Calculated properties

gas-phase EI fragmentation pathway Pt(CO)3(NH3) + e⁻ → [Pt(CO)2(NH3)]⁺ + CO + 2e⁻ by ωB97M-V//ωB97X-D3(BJ) (remark: not checked against measurements; far from the other functionals) → thermochemical threshold energy at 0 K 7.96 eV
O-deficient, Y-doped monoclinic Hf0.5Zr0.5O2 (P21/c), 6.25% of cation sites holding Y and 1.56% of O sites empty for charge neutrality, coherent with the (001) plane of the polar phase at +3% biaxial strain, in its own most stable orientation, one SQS supercell (Hf15Zr15Y2O63) by DFT (LDA) (remark: not checked against measurements) → shortest edge of the pseudocubic cell 5.077 Å, middle edge of the pseudocubic cell 5.163 Å, longest edge of the pseudocubic cell 5.363 Å
interstitial Sb solute atom in hydrogen-containing amorphous silicon nitride (SiN:H, 20% H), charge state q = 0, lowest-energy site per supercell, averaged over supercells by DFT (r2SCAN) (remark: the glass is a bond-switching model) → Bader charge of Sb 0.34 e, net spin moment 1 μB
I⁺ + Si + 2e⁻ channel in the electron ionization of gas-phase SiI by PBE0-D3(BJ)//ωB97X-D3(BJ) (remark: not checked against measurements) → thermochemical threshold energy at 0 K 13.50 eV